DFT results

PBEsol ΔSCF on r²SCAN+rVV10 geometries predicts that a surface Si atom (bonded to 3 Si, and to Al of the adsorbate; 0.2 Å below the adsorbate-free surface's top heavy atom; one of 2 alike) beside reacted AlMe2Cl (split into CH3AlCl (on Si) and CH3 (on Si)) on adsorbate-free Si(100) with buckled Si-Si dimers in a p(2×2) arrangement (0.85 nm⁻² coverage) (remark: its lab check passed, but had no case like this; other products may be lower) has a BE(Si 2p3/2) relative to E_vac of the surface prior to adsorption (single-line experimental calibration) of 103.85 eV and a Si 2p3/2 chemical shift referenced to the substrate's own Si 2p3/2 line of -0.49 eV.